First-principles data

Crystal & Symmetry & System & Theory & Remark & Result \\
\hline
CClN & I4mm & at 1.5 GPa & HSE06+D3 & - & lattice parameter a 4.738 Å; unit cell dimension c 5.549 Å; mass per unit volume 1.639 g/cm3; ⟨dNN⟩ 1.304 Å; minimum first-shell coordination distance d_min of C 1.156 Å; first-shell C bond distance (max.) 1.156 Å \\
intermetallic Ag2CuSn & #123 & - & PBEsol & - & lowest zone-centre optic mode frequency (negative when imaginary) 72.52 1/cm \\
Hg4Zn2SSe5 & #156 & - & r²SCAN & - & mass per unit volume 7.044 g/cm3; ⟨dNN⟩ 2.547 Å; lattice parameter a 4.202 Å; unit cell dimension c 20.97 Å; mean distance d_avg of the 4 nearest atoms from the Zn site 2.500 Å \\
yttrium nickel antimonide YNi2Sb & #194 & - & HSE06 & - & computed electronic band gap 0.0 eV \\
nickel tantalum fluoride NiTa2F12 & #2 & - & rVV10 & - & lowest zone-centre optic mode frequency (negative when imaginary) 65.03 1/cm \\
intermetallic Ir8Co & #139 & - & PBEsol & - & computed electronic band gap 0.0 eV \\
Zr2PtS6 & P-31m & -1% biaxial strain in the (0001) plane & rev-vdW-DF2 & - & median of the energy distribution of optical transitions 2.914 eV; strain energy per atom 1.811 meV atom⁻¹; mean in-plane normal stress in the tension-positive convention -1.265 GPa \\
scandium arsenide ScAs & #194 & fixed ScSb cell & r²SCAN & - & K0 34 GPa \\
BiSc3SeS5 & #11 & - & HSE06 & - & computed electronic band gap 2.3 eV \\
intermetallic Ti2W2Cu3 & #156 & - & EAM (force field) & - & K0 162 GPa \\
strontium niobium iron sulfide Sr3NbFe2S9 & #164 & - & PBEsol & without LO-TO splitting & highest Γ-point phonon frequency 429 1/cm \\
intermetallic Li3Sn & #225 & - & HSE06 & - & formation energy -0.4 eV atom⁻¹ \\
Pd2Cd & P63/mmc & - & PBEsol & - & volume 16 Å3/atom \\
C6H4S4 & P-1 & at 1 GPa & PET-OMat-S+D3(BJ) (machine-learned potential) & without LO-TO splitting & highest Γ-point phonon frequency 3175 1/cm \\
vanadium titanium zirconium nitride V2TiZr2N5 & #160 & - & r²SCAN & - & volume 10 Å3/atom \\
AlIn3NAs3 & #156 & fixed Ga3AlNAs3 cell & LDA & - & computed electronic band gap 0.0 eV \\